{"compound": "gas-phase ligand-exchange reaction MoH(O)2I + SiH4 → MoH2(O)2 + SiH3I", "method": "ωB97X-D3(BJ)", "reaction entropy at 298 K and 1 bar [J/(mol K)]": 6.8, "zero-point contribution to the reaction enthalpy [kJ/mol]": 0.6}
{"compound": "the gas-phase protolysis AlH(CH3)2 + HN(CH3)2 → Al(N(CH3)2)(CH3)2 + H2", "method": "ωB97X-D3(BJ)", "reaction entropy at 298 K and 1 bar [J/(mol K)]": -58.0, "zero-point contribution to the reaction enthalpy [kJ/mol]": -15.6}
{"compound": "gas-phase ligand-exchange reaction Sc(CH3)Br2 + Al(CH3)3 → Sc(CH3)2Br + Al(CH3)2Br", "method": "ωB97X-D3(BJ)", "reaction entropy at 298 K and 1 bar [J/(mol K)]": 19.0, "zero-point contribution to the reaction enthalpy [kJ/mol]": -3.5}